Calculated properties

DFT (r2SCAN) gives Pb4HgSnS6 (P-3m1) a calculated minimum direct energy gap of 0.603 eV.
DFT (PBEsol) predicts that GdYPt2Sb2 (R3m) has a largest single-site spin moment (m_max) of 6.818 μ_B.
PBE+D3(BJ) gives a sheet of BiSb3S6 an ionization potential of 5.85 eV.
PET-OMAD-S (machine-learned potential) predicts that ZrTaGe2 (Pmmm) (on the lattice of ZrTaSi2) has a VRH shear modulus G of 47.05 GPa, an aggregate Young's modulus Y (VRH) of 130.3 GPa, a Poisson's ratio (Voigt–Reuss–Hill average) of 0.385, a longitudinal wave speed c_L in a polycrystal of 4.880 km s⁻¹, a transverse elastic wave velocity in the polycrystal of 2.113 km s⁻¹ and a Debye characteristic temperature from elastic data of 279.4 K.
EAM (force field) predicts that Al5Ti3 (Pmmm) (biaxially strained by +3% in the (010) plane) has a volume per atom of 17.6 A^3/atom.
PET-OMAD-S (machine-learned potential) gives GeMoSi5W2 (Cm) (biaxially strained by +3% in the (001) plane) a volume per atom of 14.3 A^3/atom.
vdW-DF-cx gives Si2TaTi (Cmmm) a formation energy per atom of -0.43 eV per atom.
vdW-DF-C09 predicts that CoF4Fe (Cmmm) (-1.6% uniaxial deformation along [010]) has a magnetic moment per atom of 0.24 μB/atom.